Task: estimate the PBE0 result for fluorine-site oxygen in cubic CaF2 (1 in 16).
Answer: total magnetic moment per cell 1 μB and largest single-site spin moment (m_max) 0.754 μB

Task: estimate the LAK result for the (0 1 0) surface of ScInN2 in Pmmn (9.1 Å film).
Answer: conduction band minimum below the vacuum level 2.40 eV

Q: What does PET-MAD-S 1.6 (machine-learned potential) give for tin-site aluminum in Th2Sn3Bi3 in R-3m (1 in 12)?
A: The substitution energy is 0.01 eV.

Task: estimate the HSE06@PBE result for Ge2SiN4 in P21/m.
Answer: calculated bandgap 4.14 eV

Task: estimate the DFT-LDA result for a 2D form of MoSeTe in Pnma (2 layers).
Answer: cleavage energy 0.37 J/m2

Q: What does r²SCAN+D3(BJ) give for selenium-site iodine (site 1 of 2) in Sn3S2Se4 in P-3m1 (1 in 16)?
A: The unit-cell edge length a is 3.786 angstrom, the c lattice constant is 18.68 angstrom, the ⟨d⟩ from the doped site to its 3 NNs is 3.039 angstrom and the per-atom volume change ΔV/V_0 is 1.914 %.

Q: What does DFT-LDA give for the (001) surface of MnP-type PdSi in Pnma (6.1 Å film)?
A: The electron work function is 4.75 eV.

Task: estimate the DFT-LDA result for the (0 1 0) surface of TaMo4 in Fmmm (9.1 Å film) (remark: doubtful: it includes the strain energy of another functional's geometry).
Answer: γ_surf 3.11 J/m2